DFT results

Q: What does RPA@r2SCAN give for cubic AlFeNbMg (F-43m, No. 216) (remark: doubtful: it includes the strain energy of another functional's geometry)?
A: The ΔH_f is -0.1 eV/atom.

Q: What does HISS+SOC give for monoclinic TaSc2C2 (C2/c, No. 15) (ε_biax = -1% in the (001) plane)?
A: The computed bandgap is 0.0 eV.

Q: What does MACE-MPA-0 (machine-learned potential) give for trigonal NiCuRb2Cl6 (P-3m1, No. 164) (ε_biax = +1% in the (0001) plane)?
A: The total energy per atom referenced to zero strain is 0.645 meV/atom and the mean in-plane stress (negative in compression) is 0.380 GPa.

Q: What does PET-OMat-S (machine-learned potential) give for rhombohedral KGeP (R3m, No. 160)?
A: The frequency of the lowest Γ-point optical mode (negative values denote imaginary frequencies) is 90.15 cm⁻¹.

Q: What does optB88-vdW give for trigonal Hg3Pb3S2Se4 (P-3m1, No. 164) (remark: doubtful: it includes the strain energy of another functional's geometry)?
A: The ΔH_f is -0.3 eV/atom.

Task: estimate the PET-OMat-S (machine-learned potential) result for orthorhombic ZrNiCoSi2 (F222, No. 22).
Answer: ΔH_f -0.8 eV/atom

Task: estimate the MACE-MPA-0 (machine-learned potential) result for orthorhombic In5Ni (Pmma, No. 51).
Answer: frequency of the lowest Γ-point optical mode (negative values denote imaginary frequencies) 18.42 cm⁻¹

Q: What does r2SCANh give for tellurantimony (Sb2Te3) ([1-100], [0001] shear strain component = +1.12%)?
A: The computed minimum direct band gap is 0.496 eV.